- monoclinic HfO2, (F(O) + Mg(Hf)) complex, charge 0, spin 1/2, on the O site with 3 Hf at a mean 2.08 Å, about C1 symmetry, nucleus: Hf with 7 O at 2.04 to 2.23 Å, 2.23 Å from the atom with the most spin: DD-PBE0 on HSE06 geometries (remark: this charge is never the stable one) local spin population from Voronoi analysis -0.012 electrons
- Si-I, (Au(Si) + Ge(Si)) complex, charge +1, spin 1, about Cs symmetry, nucleus: Si with 4 Si at 2.35 to 2.36 Å, 5.87 Å from the atom with the most spin: DD-PBE0 on HSE06 geometries (remark: the ground state is unsure) local spin population from Voronoi analysis 0.026 electrons
- monoclinic ZrO2 (P21/c), Y on Zr's site next to Y on Zr's site, charge -1, spin 1/2, about C1 symmetry, nucleus: Y with 7 O at 2.18 to 2.34 Å, part of the defect, 2.34 Å from the atom with the most spin: PBEsol on HSE06 geometries (remark: this charge is never the stable one) local spin population from Voronoi analysis -0.005 electrons
- zinc blende GaAs, (C(As) + V(As)) complex, charge +1, spin 1/2, about Cs symmetry, nucleus: Ga with 4 As at 2.45 to 2.47 Å, 3.99 Å from the atom with the most spin: DD-PBE0 on HSE06 geometries (remark: this charge is never the stable one) local spin population from Voronoi analysis 0.015 electrons
- wurtzite GaN (P63mc), Mn on Ga's site next to interstitial H, charge 0, spin 5/2, about C3v symmetry, nucleus: Mn with 1 H at 1.90 Å and 4 N at 2.00 to 2.46 Å, part of the defect and with the most spin: r²SCAN on HSE06 geometries local spin population from Voronoi analysis 4.307 electrons
- hexagonal La2O3 (P-3m1), Y on La's site, charge -1, spin 1/2, about Cs symmetry, nucleus: La with 7 O at 2.30 to 2.76 Å, 6.74 Å from the atom with the most spin: HSE06 (remark: the defect's images may have set the spin's place) local spin population from Voronoi analysis 0.005 electrons, atomic d spin population ρd (PAW sphere) 0.003 electrons, f-projected spin magnetization within the atom's PAW sphere 0.002 electrons
- HfZrO4 (Pc), (Sr(Hf) + Ta(Hf)) complex, polar orthorhombic phase, Hf and Zr in alternate (001) planes, charge -2, spin 1/2, about C1 symmetry, nucleus: Hf with 7 O at 2.03 to 2.26 Å, 3.75 Å from the atom with the most spin: HSE06 local spin population from Voronoi analysis 0.005 electrons, atomic d spin population ρd (PAW sphere) 0.005 electrons
- wurtzite ZnO (P63mc), Ag on Zn's site next to Sn on Zn's site, charge +2, spin 1/2, about C1 symmetry, nucleus: Ag with 4 O at 2.03 to 2.51 Å, part of the defect and with the most spin: DD-PBE0 on HSE06 geometries local spin population from Voronoi analysis 0.423 electrons
- wurtzite AlN (P63mc), B on Al's site next to a vacancy of N, charge +2, spin 1/2, about Cs symmetry, nucleus: Al with 4 N at 1.88 to 1.91 Å, 3.0 Å from the atom with the most spin, mean of 2 alike: PBEsol on HSE06 geometries local spin population from Voronoi analysis 0.005 electrons
- 3C-SiC (F-43m), Si on C's site, 3C polytype, charge +1, spin 1/2, about Cs symmetry, nucleus: Si with 3 C at 1.85 Å and 1 Si at 2.24 Å, 2.24 Å from the atom with the most spin: DD-PBE0 on HSE06 geometries local spin population from Voronoi analysis 0.132 electrons
- zinc blende GaP, point defect Mn(Ga), charge 0, spin 2, about C3v symmetry, nucleus: Ga with 4 P at 2.36 to 2.37 Å, 3.86 Å from the atom with the most spin, mean of 3 alike: r²SCAN on HSE06 geometries local spin population from Voronoi analysis 0.012 electrons
- hafnon (HfSiO4), (N(O) + N(O)) complex, charge -1, spin 1/2, about C1 symmetry, nucleus: Si with 3 O at 1.62 to 1.63 Å and 1 N at 1.70 Å, 1.7 Å from the atom with the most spin: DD-PBE0 on HSE06 geometries (remark: this charge is never the stable one) local spin population from Voronoi analysis 0.013 electrons